Computed values

When orthorhombic Mg$_2$RhIn (Cmcm) (strained +1.2% in shear between [001] and [010]) is calculated with DFT (r2SCAN), the density of states within about 0.2 eV of the Fermi level is 0.406 states/eV per atom, the energy relative to the unstrained cell is 0.356 meV/atom and the shear stress is 0.509 GPa.
When trigonal Ag$_2$CeN$_2$ (P-3m1) (-2.4% (0001) biaxial strain) is calculated with DFT (r2SCAN), the density of states within about 0.2 eV of the Fermi level is 0.220 states/eV per atom, the energy relative to the unstrained cell is 10.84 meV/atom and the mean in-plane stress, positive in tension is -4.554 GPa.
When monoclinic Sc$_2$PdSi$_2$ (C2/m) is calculated with DFT (r2SCAN) (remark: doubtful: the average over energy may be far from the value at the Fermi level itself, and can even change the other way), the density of states within about 0.2 eV of the Fermi level is 0.674 states/eV per atom.
We ran optB88-vdW on TaPtS4 (P2/m) (at 1 GPa) and found that its density of states within about 0.2 eV of the Fermi level is 0.562 states/eV per atom.
We ran DFT (r2SCAN) on tetragonal ScPt$_2$Zn (P4/mmm) and found that its density of states within about 0.2 eV of the Fermi level is 0.260 states/eV per atom.
We ran MS-PBEl on orthorhombic NiCuAl$_2$ (Imm2) and found that its density of states within about 0.2 eV of the Fermi level is 0.381 states/eV per atom and its mean Fermi velocity is 6.732 10⁵ m/s.
We ran vdW-DF2 on tetragonal CaOsFeP$_2$ (I-4m2) (remark: doubtful: it relaxed to a cell whose proportions differ from the given one's by over 8%) and found that its density of states within about 0.2 eV of the Fermi level is 0.528 states/eV per atom.
We ran DFT (r2SCAN) on orthorhombic FeCoPtAu$_5$ (Pmm2) and found that its density of states within about 0.2 eV of the Fermi level is 0.512 states/eV per atom, its spin polarisation near the Fermi level is -53.36 %, its shear modulus (Hill average) is 28.64 GPa, its Young's modulus (Hill average) is 81.20 GPa, its largest spin moment on one atom is 3.344 μB and its Poisson's ratio (Hill average) is 0.417.
When rhombohedral In$_2$Ga$_2$AsSb$_3$ (R-3m) is calculated with HSE12s (remark: doubtful), the density of states within about 0.2 eV of the Fermi level is 0.433 states/eV per atom.
We ran DFT (LDA) on tetragonal Au$_4$Zn$_4$Ge (I4/mmm) and found that its density of states within about 0.2 eV of the Fermi level is 0.270 states/eV per atom.
We ran DFT (r2SCAN) on monoclinic CoNi$_4$Cu$_3$ (P2/m) (-1% (001) biaxial strain) and found that its density of states within about 0.2 eV of the Fermi level is 0.836 states/eV per atom, its spin polarisation near the Fermi level is -60.64 % and its largest spin moment on one atom is 1.984 μB.
When monoclinic CrPd$_6$Au$_2$ (C2/m) is calculated with WC (remark: not the ground state), the density of states within about 0.2 eV of the Fermi level is 1.227 states/eV per atom, the spin polarisation near the Fermi level is 44.16 % and the largest spin moment on one atom is 3.079 μB.
When monoclinic SnGe$_4$C (Cm) (under uniaxial strain of -1.5% in the [001] direction) is calculated with MS0, the density of states within about 0.2 eV of the Fermi level is 0.091 states/eV per atom.
We ran GFN1-xTB (tight binding) on rhombohedral NbMoS$_4$ (R3m) (P = 4.5 GPa) (remark: doubtful: the average over energy may be far from the value at the Fermi level itself, and can even change the other way) and found that its density of states within about 0.2 eV of the Fermi level is 0.707 states/eV per atom.
We ran DFT (r2SCAN) on hexagonal MgAl$_2$N (P6$_3$/mmc) (remark: doubtful) and found that its density of states within about 0.2 eV of the Fermi level is 0.217 states/eV per atom.
When La2LuSn2 (Immm) (on the lattice of La2ScSn2) is calculated with DFT (PBEsol), the density of states within about 0.2 eV of the Fermi level is 0.892 states/eV per atom, the shear modulus (Hill average) is 37.39 GPa, the Young's modulus (Hill average) is 94.51 GPa, the Poisson's ratio (Hill average) is 0.264, the longitudinal speed of sound in a polycrystal is 3.870 km/s and the transverse speed of sound in a polycrystal is 2.192 km/s.
We ran TM on cubic NbMnRuGa (F-43m) (-4.5% (001) biaxial strain) and found that its density of states within about 0.2 eV of the Fermi level is 0.715 states/eV per atom, its mean Fermi velocity is 2.234 10⁵ m/s, its spin polarisation near the Fermi level is -82.07 % and its largest spin moment on one atom is 0.967 μB.
We ran DFT (r2SCAN) on TiPt6Sn (P4/mmm) and found that its density of states within about 0.2 eV of the Fermi level is 0.308 states/eV per atom, its shear modulus (Hill average) is 80.38 GPa, its Young's modulus (Hill average) is 216.4 GPa, its elastic constant C11 is 325.9 GPa, its elastic constant C12 is 195.9 GPa and its elastic constant C13 is 189.0 GPa.
When hexagonal Ni$_2$PbGa$_2$ (P6$_3$/mmc) is calculated with hybrid DFT (HSE06), the density of states within about 0.2 eV of the Fermi level is 0.313 states/eV per atom.
We ran DFT (r2SCAN) on tetragonal Zr$_2$MnIr$_2$CoAl$_2$ (P-4m2) and found that its density of states within about 0.2 eV of the Fermi level is 0.413 states/eV per atom, its spin polarisation near the Fermi level is 45.71 % and its largest spin moment on one atom is 3.945 μB.
When orthorhombic ZrTi$_2$MoZn$_2$ (Cmmm) (under uniaxial strain of -3% in the [001] direction) is calculated with r2SCAN+SOC, the density of states within about 0.2 eV of the Fermi level is 0.844 states/eV per atom, the energy relative to the unstrained cell is 4.860 meV/atom and the uniaxial stress, positive in tension is -3.155 GPa.
We ran DFT (r2SCAN) on rhombohedral Mg$_2$CoZn$_3$ (R-3m) and found that its density of states within about 0.2 eV of the Fermi level is 0.481 states/eV per atom.
When TaAgGa2 (P4/mmm) is calculated with DFT (PBEsol), the density of states within about 0.2 eV of the Fermi level is 0.296 states/eV per atom, the mean Fermi velocity is 6.249 10⁵ m/s, the shear modulus (Hill average) is 57.93 GPa, the Young's modulus (Hill average) is 154.1 GPa, the elastic constant C11 is 205.5 GPa and the elastic constant C12 is 131.6 GPa.
We ran rMS-RPBEl on RuNi3Al4 (P4/mmm) and found that its density of states within about 0.2 eV of the Fermi level is 0.364 states/eV per atom.
We ran DFT (r2SCAN) on MoSi2-type Ti$_2$Pd (I4/mmm) (under uniaxial strain of +1.5% in the [001] direction) and found that its density of states within about 0.2 eV of the Fermi level is 0.615 states/eV per atom, its mean Fermi velocity is 4.370 10⁵ m/s, its energy relative to the unstrained cell is 0.875 meV/atom and its uniaxial stress, positive in tension is 1.085 GPa.
When rhombohedral Nb$_3$W$_3$Ga$_2$ (R32) is calculated with DFT (r2SCAN), the density of states within about 0.2 eV of the Fermi level is 0.975 states/eV per atom.
When trigonal YInI (P-3m1) is calculated with DFT (LDA), the density of states within about 0.2 eV of the Fermi level is 0.155 states/eV per atom.
When tetragonal Sc$_3$CoIn$_2$ (P4/mmm) (P = 10 GPa) is calculated with DFT (r2SCAN), the density of states within about 0.2 eV of the Fermi level is 0.378 states/eV per atom and the spin polarisation near the Fermi level is -17.85 %.
When CuTa2W5 (Pm) is calculated with DFT (r2SCAN), the density of states within about 0.2 eV of the Fermi level is 0.512 states/eV per atom.
We ran BEEF-vdW on cubic Nb$_3$Au (Pm-3n) (-2.4% (001) biaxial strain) and found that its density of states within about 0.2 eV of the Fermi level is 1.428 states/eV per atom, its energy relative to the unstrained cell is 25.91 meV/atom and its mean in-plane stress, positive in tension is -9.827 GPa.
We ran TM on tetragonal YTiMoIr$_2$ (I-4m2) and found that its density of states within about 0.2 eV of the Fermi level is 0.686 states/eV per atom.
When rhombohedral Ba$_2$PtNi$_3$ (R-3m) (under uniaxial strain of +1% in the [0001] direction) is calculated with hybrid DFT (HSE06), the density of states within about 0.2 eV of the Fermi level is 0.123 states/eV per atom, the energy relative to the unstrained cell is 0.488 meV/atom and the uniaxial stress, positive in tension is 0.818 GPa.